beta1-Cu3Al (Fm-3m, no. 225), Cr(Al) defect, 1-in-8 replacement / PBEsol+DMFT / maximum PM-phase persistent d-shell moment 4.085 Bohr magnetons / max. d-shell μ_inst 4.205 Bohr magnetons
RhAg2F8(1 0 0) slab (C2/m, no. 12), slab thickness = 14.5 Å / PBEsol+DMFT / maximum PM-phase persistent d-shell moment 0.912 Bohr magnetons / max. d-shell μ_inst 1.434 Bohr magnetons / quasiparticle mass renormalisation 1.270
Co (Fm-3m) / PBEsol+DMFT / maximum PM-phase persistent d-shell moment 0.729 Bohr magnetons / max. d-shell μ_inst 1.613 Bohr magnetons / quasiparticle mass renormalisation 2.191
Rh2WO6(0 0 1) slab (P4_2/mnm, no. 136), slab thickness = 9.0 Å / PBEsol+DMFT / maximum PM-phase persistent d-shell moment 0.041 Bohr magnetons / max. d-shell μ_inst 1.080 Bohr magnetons
NbVMn2(1 1 0) slab (P4/mmm, no. 123), slab thickness = 4.1 Å / PBEsol+DMFT / maximum PM-phase persistent d-shell moment 0.667 Bohr magnetons / max. d-shell μ_inst 2.135 Bohr magnetons / quasiparticle mass renormalisation 1.571
La2Ni2Sn (P4/mbm, no. 127), Vac(Ni) (q = 0) defect, 30-atom simulation cell / PBEsol+DMFT / maximum PM-phase persistent d-shell moment 0.073 Bohr magnetons / max. d-shell μ_inst 1.001 Bohr magnetons
CoPd5As (P4/mmm, no. 123), Pd(As) (q = 0) defect, 28-atom simulation cell / PBEsol+DMFT / maximum PM-phase persistent d-shell moment 1.910 Bohr magnetons / max. d-shell μ_inst 2.011 Bohr magnetons
YFe2Ga2C (P4/mmm), neutral C vacancy, 24-atom cell / PBEsol+DMFT / maximum PM-phase persistent d-shell moment 0.797 Bohr magnetons / max. d-shell μ_inst 1.928 Bohr magnetons